Simulation summary

TaRu₃ (space group I4/mmm) was studied in r2SCAN, where its average Bader volume of Ta equals 12.3 Å³ and its average Bader volume of Ru equals 15.3 Å³.